First-principles data

| Compound | Symmetry | Theory | Remark | Result |
|---|---|---|---|---|
| BaPd2GeAs | I4/mmm | r²SCAN+rVV10 | - | density of states within about 0.4 eV of the Fermi level 0.414 states/eV per atom |
| Nb<sub>4</sub>Co<sub>3</sub>Rh intermetallic | Fmm2 | mBEEF | doubtful: it includes the strain energy of another functional's geometry | energy of mixing from NbRh and NbCo in the Pmma structure 27.79 meV/atom |